Computed values

Formula, Symmetry, System, Method, Result
ZrAu3, I4/mmm, -, MACE-MPA-0 (machine-learned potential), formation energy from the elements -0.44 eV per atom
cubic YGaF6, Fm-3m, "biaxial ε_∥ = +1%, (001) plane", PBEsol, mean atomic volume 16.9 Å3/atom
monoclinic Ge3Si6C, Cm, -, MACE-MPA-0 (machine-learned potential), formation energy from the elements 0.20 eV per atom
TiTaHfRu3, P3m1, -, PET-MAD-S 1.6 (machine-learned potential), lowest zone-center optical phonon frequency (negative if imaginary) 131.0 1/cm